LaScB₂O₆ (R3̄, #148) was studied in r2SCAN, where its shear modulus equals 51.4 GPa, its Young's modulus equals 138 GPa, its Poisson ratio equals 0.34, its density equals 4.24 g/cm³, its hydrostatic bulk modulus equals 137 GPa and its universal anisotropy index equals 1.9.

Ir₂ZrMg (P4/mmm, #123) was studied in r2SCAN, where its nearest neighbours (Mg–Ir) equals 2.77 Å and its nearest neighbours (Zr–Ir) equals 2.77 Å.

Na2Mg(SO4)2·4H2O (P21/c) was studied in r2SCAN, where its hole mass (along b) equals 22 m_e.

Y3RhIr2Sn3 (P-62m) was studied in r2SCAN, where its computed band gap with spin-orbit coupling equals 0.00 eV.

Within r²SCAN+rVV10, TlNa₂AsCl₆ (R3, #146) is found to have a distance to the next valence band of 1.01 eV.

Ta₂ScO₆ (P321, #150) was studied in r2SCAN, where its nearest neighbours (Ta–O) equals 1.96 Å and its nearest neighbours (Sc–O) equals 2.10 Å.

Within r2SCAN, NiNa₂H₅ (P4/mmm, #123) is found to have an interband ε2 (0.5 eV) of 0.00, an interband ε2 (0.75 eV) of 0.00, an interband ε2 (1 eV) of 0.00, an interband ε2 (1.25 eV) of 0.00, an interband ε2 (1.5 eV) of 0.00 and an interband ε2 (2 eV) of 0.02.

CrP₂O₆ (C2/c, #15) was studied in r²SCAN+U, where its gap slope with pressure equals -87.5 meV/GPa, its computed gap slope with log volume equals 3.38 eV, its computed least direct gap slope with log volume equals 3.38 eV, its log moment slope with log volume equals 0.05 and its hydrostatic bulk modulus equals 38.6 GPa.

GdKCl₄ (P1̄, #2) was studied in r²SCAN+rVV10, where its electron density of states mass equals 40 m_e, its effective density of conduction states at 300 K equals 6.3e+21 per cm³, its distance to the next conduction band of its spin equals 0.02 eV, its hole mass equals 4.3 m_e, its hole density of states mass equals 5.6 m_e and its effective density of valence states at 300 K equals 3.3e+20 per cm³.

zircon-type LuPO₄ was studied in r²SCAN+SOC, where its valence spin splitting equals 0.00 meV, its valence spin splitting coefficient α equals 0.00 eV Å, its conduction spin splitting equals 0.00 meV and its conduction spin splitting coefficient α equals 0.00 eV Å.

Within r2SCAN, RhNi₄ (I4/mmm, #139) is found to have a states at the Fermi level per eV per atom of its element (Ni 3d) of 1.08 and a states at the Fermi level per eV per atom of its element (Rh 4d) of 0.82.

Within r2SCAN, Co₁₂TbB₆ (R3̄m, #166) is found to have a field gradient Vzz (B) of 0.72 ×10²¹ V/m², a field gradient's asymmetry (B) of 0.66, a quadrupole coupling size (B) of 0.708 MHz and a highest NQR line (B) of 0.379 MHz.

Within r2SCAN, AlCoMn₂ (F4̄3m, #216) is found to have a bulk modulus of 106 GPa.

Within r²SCAN+U, CuZnP2O7 (P-1) is found to have a quadrupole coupling size (Zn) of 17.3 MHz and a highest NQR line (Zn) of 5.01 MHz.

Within r2SCAN, NbPdSi (Pnma) is found to have a resistivity times mean free path along worst axis of 21.7 ×10⁻¹⁶ Ω m².

Within r2SCAN, Rh₄La₃Ge₂ (C2/m, #12) is found to have a plasma frequency of 2.89 eV, a rms Fermi velocity of 3.82 ×10⁵ m/s, a resistivity times mean free path of 23.5 ×10⁻¹⁶ Ω m², a lowest plasma frequency of 1.99 eV, a highest plasma frequency of 3.39 eV and a resistivity times mean free path along best axis of 17.4 ×10⁻¹⁶ Ω m².

Bi₅In₂Ba₂ (P4/mmm, #123) was studied in r²SCAN+rVV10, where its electrons per atom (filled shells, Ba 5p) equals 6.0, its band centre from the Fermi level (filled shells, Ba 5p) equals -14.03 eV, its electrons per atom (filled shells, In 5s) equals 1.2, its band centre from the Fermi level (filled shells, In 5s) equals -5.78 eV, its electrons per atom (filled shells, In 5p) equals 2.3 and its electrons per atom (filled shells, Bi 6s) equals 1.9.

Pt₅CaB₂ (Immm, #71) was studied in r2SCAN, where its mean Bader basin volume (Ca) equals 12.0 Å³, its mean Bader basin volume (Pt) equals 18.2 Å³ and its mean Bader basin volume (B) equals 6.9 Å³.

Within r2SCAN, Sn₄PdNiCa₂ (Amm2, #38) is found to have a quadrupole coupling size (Pd) of 40.2 MHz and a highest NQR line (Pd) of 11.1 MHz.

Ag3MnO4 (C2/m) was studied in r²SCAN+U, where its mean Bader basin volume (Ag) equals 17.0 Å³, its mean Bader basin volume (Mn) equals 6.8 Å³ and its mean Bader basin volume (O) equals 10.7 Å³.

CoHf₆Ge₂ (P6̄2m, #189) was studied in r2SCAN, where its volume equals 18.8 Å³ per atom.

Within r²SCAN shifted to the HSE06 gap, NdHF₁₀B₂ (P2₁/m, #11) (remark: 4f levels left out) is found to have an onset of direct absorption at 1 per μm of 10.25 eV, a computed onset above band gap of 0.17 eV, an onset of direct absorption at 10 per μm of 10.61 eV, a direct absorption at 589 nm of 0.00 per μm and an efficiency of an ideal solar cell 0.5 μm thick by direct absorption of 0.0 %.

Mg3Rh (Pmmn) was studied in r2SCAN, where its mean Bader basin volume (Mg) equals 6.8 Å³ and its mean Bader basin volume (Rh) equals 48.9 Å³.

Ti2Ni5Pt (Pbam) was studied in r2SCAN, where its mean Bader charge (Ti) equals 1.51 e, its mean Bader charge (Ni) equals -0.37 e and its mean Bader charge (Pt) equals -1.14 e.